A vacant Al site neighboring a N substitutional on O in theta-Al2O3 (charge -2, spin 1, on the Al site with 4 O at a mean 1.77 Å and the O site with 3 Al at a mean 1.83 Å, about Cs symmetry) was studied in DD-PBE0 on HSE06 geometries, where its N↑ − N↓ summed over all Al atoms equals 0.02 electrons, its N↑ − N↓ summed over all N atoms equals 1.77 electrons and its N↑ − N↓ summed over all O atoms equals 0.20 electrons.